PBEsol (partly with r2SCAN force constants) + T-matrix and Boltzmann transport predicts that boron at the indium position (B$_{\mathrm{In}}$) in bixbyite In$_2$O$_3$ (C2-symmetric In site, charge +2, B relaxed off the site, no free-carrier scattering) (remark: the same calculation in r2SCAN missed its lab check on dopants that give free carriers; the defect's scattering is probably a little low; rough, as it's largely extrapolated to long waves) has a phonon heat conductivity for 1 × 10²¹ defects per cubic centimeter at room temperature of 4.79 W/m·K.

G0W0@ωB97X-D3(BJ)//ωB97X-D3(BJ) gives gaseous ZrCl(OMe) (name: chloro(methoxo)zirconium) (remark: not checked against measurements; a ground state's spin is unsure) a binding energy of occupied level 1 counted down from the HOMO, degenerate levels counted once of 6.9 eV, a binding energy of occupied level 2 counted down from the HOMO, degenerate levels counted once of 7.1 eV, a binding energy of occupied level 3 counted down from the HOMO, degenerate levels counted once of 11.2 eV, a binding energy of occupied level 4 counted down from the HOMO, degenerate levels counted once of 11.5 eV, a binding energy of occupied level 5 counted down from the HOMO, degenerate levels counted once of 11.5 eV and a binding energy of occupied level 6 counted down from the HOMO, degenerate levels counted once of 12.1 eV.

PBEsol on r2SCAN geometries gives magnesium at an interstitial site (Mg$_{\mathrm{i}}$) in tetragonal Mo$_2$N [I4$_1$/amd] (remark: not checked against measurements; the host's order may not be its lowest; the perfect host can distort, which makes this less sure) a dissolution energy of Mg, referenced to bulk Mg of 5.90 eV.

PW6B95-D3(BJ)//ωB97X-D3(BJ) gives the gas-phase protolysis RhCl(PF3)2 + (CH3)2NNH2 → Rh(CH3N(CH3)NH)(PF3)2 + HCl (remark: the same calculation in ωB97M-V missed its lab check on activation energies; the saddle lies below the separated products) an enthalpy of the singlet transition state relative to the separated reactants at 298 K of -47.7 kJ mol⁻¹.

ωB97M-V//ωB97X-D3(BJ) gives the reactant complex of the gas-phase abstraction Al(CH3CH(CH3)O)(CH3)2 + O → Al(CH3C(CH3)O)(CH3)2 + OH (triplet) (remark: not checked against measurements) an enthalpy minus the summed enthalpies of the isolated reactants, all at 298 K of -145.8 kJ mol⁻¹.

DFT (r2SCAN) predicts that an O atom (bonded to 3 In and 1 Zn; 3.00 Å from the defect) at an O vacancy holding one H (charge -1; as H on metal; the missing O was bonded to 2 In and 2 Zn; nearest metals Zn at 1.7 Å, Zn at 2.0 Å, In at 2.3 Å, In at 2.4 Å and Ga at 3.5 Å) in a-In–Ga–Zn–O with cation ratio In:Ga:Zn = 5:1:3 (remark: not checked against measurements; a learned potential made the glass; it may ionize in a larger cell; metals trap two of the electrons, and in HSE06 such forms are almost never as stable as charge +1; without the cell's charged background, about 0.2 eV higher per unit of positive charge; with the core hole its sign may differ) has an O 1s binding energy shift in the initial-state approximation, relative to the O mean in the pristine film of -0.03 eV and an initial-state contribution to the O 1s binding energy shift, referenced to the same atom with no defect present of 0.05 eV.

LAK on r2SCAN geometries predicts that an O atom (bonded to 1 In, 1 Ga and 1 Zn; 3.36 Å from the defect) at interstitial H (charge +1; as a hydroxyl; nearest metals Ga at 2.3 Å, In at 2.8 Å, Ga at 3.0 Å, Zn at 3.1 Å and Ga at 3.2 Å) in a-In–Ga–Zn–O with cation ratio In:Ga:Zn = 1:4:1 (remark: such values missed their lab check; a learned potential made the glass; includes a lasting rearrangement of the glass) has a ¹⁷O quadrupolar coupling constant C_Q of 4.05 MHz.

hybrid DFT (HSE06) predicts that a Ge monovacancy near the interface between GeO$_2$ and Ge(001) (7.9 Å into the Ge from interface 1, at a site bonded to 4 Ge, Fermi level at the VBM of Ge, against Ge) (remark: one site in one model; a nearby site is lower; a lower state of another sort isn't counted; not checked against measurements) has a formation energy (q = -4) of 4.94 eV.

ωB97M-V/SMD//B3LYP-D4 gives the oxidation of the Si–H bond in SiH$_2$(OH)-H by peracetic acid in aqueous solution (3 further explicit waters, etchant at 1 mol/L, multistep oxidation) (remark: this method missed its lab check) a gas-phase electronic contribution to the activation free energy at 25 °C of 65.6 kJ mol⁻¹, an implicit-solvent correction to the activation free energy at 25 °C of -15.2 kJ mol⁻¹, a zero-point energy contribution to the Gibbs free energy of activation at 25 °C of 1.3 kJ mol⁻¹, a ΔH$_{therm}$ contribution to ΔG‡(25 °C) of -0.7 kJ mol⁻¹ and a −TΔ‡S (25 °C) of 47.2 kJ mol⁻¹.

harmonic transition-state theory on optB88-vdW//rev-vdW-DF2 gives the elementary step AlClI* → AlCl* + I* on D0₂₃-type ZrAl$_3$(110) with Al termination (remark: the same calculation in rev-vdW-DF2 missed its lab check on barriers) a log10 k$_{fwd}$ (s⁻¹) at 200 °C of 11.2, a log10 k$_{fwd}$ (s⁻¹) at 300 °C of 11.4, a log10 k$_{fwd}$ (s⁻¹) at 400 °C of 11.6 and a log10 k$_b$ (s⁻¹ per site, unit coverages) at 300 °C of 11.5.

PBEsol ΔSCF on r2SCAN+rVV10 geometries predicts that a C atom (in C12H33HfN4, which has no bond to the surface; bonded to 3 H and N; C-N 1.46 Å) of reacted Hf(NEtMe)4 (turned into C12H33HfN4 (with H from the slab, with no bond to the surface)) on Ru(0001) with 1 ML of H in fcc sites (coverage 0.63 per nm²) (remark: its lab check passed, but had no case like this; other products may be lower; the hole is probably overscreened in this small cell) has a C 1s binding energy (referenced to the Fermi level, calibrated to one measured line) of 285.77 eV.

LC-ωPBE-D3(BJ)/SMD//B3LYP-D4 with no outer waters predicts that the aqueous conversion of [Te(C2HO4)(OH)3] (seesaw, singlet, ligand bound by 1 carboxyl O, protonated at carboxyl O) to [Te(C2O4)(OH)2] (seesaw, singlet, ligand bound by 2 carboxyl O) (balanced by liquid water; ligand, in any protonation state: oxalate) (remark: not checked against measurements) has a Gibbs energy change under standard-state conditions at 25 °C of 1.3 kJ mol⁻¹.

DD-r2SCAN gives titanium at the lanthanum position (Ti$_{\mathrm{La}}$) in hexagonal La$_2$O$_3$ [P$\bar{3}$m1] (net spin 1 μB at charge 0 and 0 μB at charge -1, in a metastable form at charge -1) (remark: a lower electronic state was found; the host also self-traps holes; such values missed their lab check) a free-to-bound emission linewidth at 0 K (hole capture in charge state -1) of 0.50 eV.

r2SCAN+rVV10 predicts that wurtzite AlN with 8.33% B and 8.33% Gd on the cation sublattice (stress-free, one quasi-random Al40B4Gd4N48 cell, lowest unconstrained path found for polarization reversal in 48 formula units) (remark: not checked against measurements) has a transition-state energy for polarization switching, relative to the initial polar state of 75.7 meV per formula unit.

ωB97M-V//r2SCAN+rVV10 gives the etch reaction CaO(s) + 2 Htfac(g) → Ca(tfac)2(g) + H2O(g) (tfac = trifluoroacetylacetonate) of bulk CaO crystal [Fm-3m] (remark: only r2SCAN+rVV10 has a lab check's verdict) a total reaction energy per atom removed of -0.06 eV.

DD-PBE0 on HSE06 geometries gives the zirconium–fluorine complex (Zr$_{\mathrm{Si}}$–F$_{\mathrm{i}}$) in alpha-quartz SiO$_2$ (charge 0, spin 1/2, about C1 symmetry, nucleus: O with 1 Si at 1.67 Å and 1 Zr at 2.16 Å, with the most spin) a ¹⁷O Fermi contact term of -55.7 MHz, an electron–nuclear dipolar coupling constant T for ¹⁷O (A∥ = A$_{iso}$ + 2T) of -128 MHz, a C$_Q$(¹⁷O) of -12.4 MHz and an integrated spin magnetization in the atom's Voronoi volume of 0.803 electrons.